Computed values

## CH3 on S's site in free-standing monolayer 2H-WS2
HSE06 hybrid DFT results
remark: the same atoms are lower as another defect; such sites, shapes and spins missed their lab check
M_tot (spin only, q = +1): 0.0 Bohr magnetons
M_tot (spin only, q = 0): 1 Bohr magnetons
M_tot (spin only, q = -1): 0.0 Bohr magnetons